Computed values

## ZrTaV2GeSi (P4mm), 1 + 1 superlattice
DFT-LDA results
remark: doubtful: it includes the strain energy of another functional's geometry
enthalpy of formation: -0.62 eV/atom

## CuFeO4Sr2 (Amm2, no. 38), 1:1 superlattice
r²SCAN+rVV10 results
remark: doubtful: it includes the strain energy of another functional's geometry
enthalpy of formation: -2.10 eV/atom

## AlBGa2P3Sb (P3m1, no. 156), 1:1 superlattice
MACE-MPA-0 (machine-learned potential) results
enthalpy of formation: -0.09 eV/atom

## Ru2Si2Zr (I4/mmm, no. 139)
HSE06 hybrid DFT results
enthalpy of formation: -0.97 eV/atom

## BaCo3Pb2 (P6/mmm)
PET-OMat-S (machine-learned potential) results
enthalpy of formation: 0.34 eV/atom

## Fe2Ni2V (C2/m, no. 12)
DFT (PBEsol) results
remark: not the ground state; doubtful
enthalpy of formation: -0.08 eV/atom

## TaNi2 (I4/mmm)
DFT (PBEsol) results
enthalpy of formation: -0.35 eV/atom

## BrPbSr (R-3m, no. 166)
SevenNet-l3i5 (machine-learned potential) results
enthalpy of formation: -1.26 eV/atom

## BrClNP (Cm, no. 8), 1:1 superlattice
rev-vdW-DF2 results
enthalpy of formation: -0.57 eV/atom

## AuCsHgTe2 (Cmme, no. 67)
PET-OMat-S (machine-learned potential) results
enthalpy of formation: -0.50 eV/atom

## LiCoIrSi (F-43m), 1 + 1 superlattice
HSE06 hybrid DFT results
enthalpy of formation: -0.55 eV/atom

## ordered Ba0.5Sr0.5Ni3 (R-3m, no. 166), 2:2 superlattice
r2SCAN meta-GGA results
remark: doubtful: it includes the strain energy of another functional's geometry
enthalpy of formation: 0.00 eV/atom

## GaLa6Mg4Sn (Cmmm, no. 65), 1:1 superlattice
HSE06 hybrid DFT results
remark: doubtful: it includes the strain energy of another functional's geometry
enthalpy of formation: -0.38 eV/atom

## SrY2Se2S2 (P2/m), 3 + 3 superlattice
r2SCAN meta-GGA results
enthalpy of formation: -2.34 eV/atom

## ordered Pd2Al1.5Ga1.5 (P2/m, no. 10), 1:1 superlattice
HSE06 hybrid DFT results
remark: doubtful: it includes the strain energy of another functional's geometry
enthalpy of formation: -0.80 eV/atom

## CrCu6Hf (P4/mmm, no. 123), 1:1 superlattice
vdW-DF-cx results
remark: doubtful: it includes the strain energy of another functional's geometry
enthalpy of formation: 0.20 eV/atom